Calculated properties

Compound & Space group & Theory & Remark & Result \\
\hline
orthorhombic AgLiMn2S8Zr2 & Imm2, orthorhombic & r²SCAN & not the ground state & calculated density 3.833 g/cm3; average nearest-neighbor distance 2.441 Å; cell length a 7.443 Å; unit-cell parameter b 7.549 Å; lattice constant c 10.23 Å; average distance from Li to its 4 nearest neighbors 2.415 Å \\
monoclinic Nb2SSe2Sn2Te5 & Cm, monoclinic & r2SCAN+rVV10 & - & calculated density 6.033 g/cm3; average nearest-neighbor distance 2.680 Å; cell length a 12.81 Å; unit-cell parameter b 7.468 Å; lattice constant c 9.550 Å; angle β between the conventional lattice vectors a and c 131.1 deg \\
monoclinic strontium hafnium selenide (Sr2HfSe4) & P2_1/m, monoclinic & HSE & - & calculated density 5.123 g/cm3; average nearest-neighbor distance 2.662 Å; cell length a 7.272 Å; unit-cell parameter b 7.275 Å; lattice constant c 8.615 Å; angle β between the conventional lattice vectors a and c 107.8 deg \\
monoclinic CuFrLi2Na2P2 & C2/m, monoclinic & HSE & - & calculated density 3.343 g/cm3; average nearest-neighbor distance 2.670 Å; cell length a 9.196 Å; unit-cell parameter b 5.312 Å; lattice constant c 8.979 Å; angle β between the conventional lattice vectors a and c 112.3 deg \\
monoclinic calcium magnesium mercury oxide (CaMg2Hg3O6) & C2/m, monoclinic & GGA-PBEsol & - & calculated density 7.550 g/cm3; average nearest-neighbor distance 2.023 Å; cell length a 5.744 Å; unit-cell parameter b 9.961 Å; lattice constant c 6.331 Å; angle β between the conventional lattice vectors a and c 107.3 deg \\
orthorhombic Cd6SSe4Te & C222, orthorhombic & r²SCAN & - & calculated density 5.437 g/cm3; average nearest-neighbor distance 2.631 Å; cell length a 6.168 Å; unit-cell parameter b 18.47 Å; lattice constant c 6.165 Å; average distance from Te to its 4 nearest neighbors 2.802 Å \\
tetragonal AlNi2Ru4Si3Ti2 & I4mm, tetragonal & r²SCAN & - & calculated density 7.879 g/cm3; average nearest-neighbor distance 2.535 Å; cell length a 4.255 Å; lattice constant c 16.96 Å; average distance from Al to its 14 nearest neighbors 2.751 Å; average distance from Si to its 14 nearest neighbors 2.712 Å \\
Ag2AlGaSSe3 & P1 & r²SCAN & - & calculated density 5.083 g/cm3; average nearest-neighbor distance 2.385 Å; cell length a 5.879 Å; unit-cell parameter b 5.995 Å; lattice constant c 6.819 Å; average distance from Al to its 4 nearest neighbors 2.362 Å \\